Calculated properties

DFT-r2SCAN predicts that an yttrium-for-scandium substitution in rock-salt scandium mononitride (1 in every 27 substituted) has a unit cell dimension a of 4.515 Å, an average nearest-neighbor distance at the 6-coordinate dopant site of 2.325 Å and a relative change in volume per atom of 1.121 %.

DFT-r2SCAN gives a neutral carbon interstitial in hexagonal LaRh3Ga2 in P6/mmm (36 atoms/cell) a largest host-atom relaxation distance of 0.467 Å.

DFT (LDA) gives an orthorhombic Zr6N2O(001) slab in Pnnm (slab thickness = 9.7 Å) (remark: doubtful: it includes the strain energy of another functional's geometry) a surface energy σ of 2.45 J/m^2.

EAM (force field) gives orthorhombic Ti5Pd6Al in Immm (remark: doubtful: it relaxed to a cell whose proportions differ from the given one's by over 8%) an elastic Debye temperature θ_D of 270.3 K.

DFT-HSE06 gives a tetragonal HfTa2N(100) slab in P4/nmm (slab thickness = 8.1 Å) (remark: doubtful) a DOS within ~0.2 eV of E_F of 0.511 states/eV per atom.

r²SCAN+D3(BJ)-ATM predicts that the (110) surface of CdSnO2 in P21/m (8.3 Å film) has an ionisation energy of 4.94 eV.

DFT-r2SCAN gives tetragonal Y2MnAsO8 in I-4m2 an atomic volume of 13.1 Å³/atom.

MACE-MPA-0 (machine-learned potential) gives trigonal Zr3Re8Al in P3m1 a G_H of 73.45 GPa, a polycrystalline Young's modulus (Hill) of 201.5 GPa, an elastic constant C11 of 377.5 GPa, an elastic constant C12 of 216.9 GPa, an elastic constant C13 of 196.9 GPa and an elastic constant C33 of 382.6 GPa.

PBEsol+DMFT gives orthorhombic ordered Ti4Sn0.5Ge0.5N2O in Imm2 a largest lasting magnetic moment of any d shell in the paramagnetic regime of 0.139 μB, a largest equal-time local magnetic moment of any d shell of 1.551 μB and a QP mass enhancement of 1.218.

GW (G0W0@PBEsol) predicts that a neutral oxygen self-interstitial in monoclinic LiSb3O8 in P21/c (48 atoms/cell) has a theoretical maximum bandgap in the neighbourhood of the Fermi energy of 2.761 eV and a theoretical energy of the lowest unoccupied state relative to the highest occupied state of 2.761 eV.

HSE03 predicts that a tetragonal Y3Ag2In(110) slab in P4/mmm (slab thickness = 7.6 Å) has a vacuum work function of 3.45 eV.

DFT-HSE06 predicts that a neutral magnesium-site vacancy (11-fold site) in hexagonal SrMg6Zn4 in P-6m2 (33 atoms/cell) has a DOS within ~0.4 eV of E_F of 0.351 states/eV per atom.

optB88-vdW gives a tetragonal Sr2NiH5(100) slab in I4mm (slab thickness = 10.3 Å) a DOS within ~0.2 eV of E_F of 0.340 states/eV per atom.

r²SCAN+rVV10 gives a mercury-for-copper substitution in stannite-type Cu2CdSnTe4 (1 in every 8 substituted) a theoretical energy of the lowest unoccupied state relative to the highest occupied state of 0.000 eV.

DFT-HSE06 gives a tetragonal ordered Mg0.4Hg0.2Zn0.4Se(100) slab in I-4m2 (slab thickness = 8.3 Å) a theoretical direct gap E_g,dir of 2.232 eV.

PET-OMat-S (machine-learned potential) gives an orthorhombic AuSnSb2(100) slab in Cmmm (slab thickness = 11.8 Å) a surface energy σ of 0.18 J/m^2.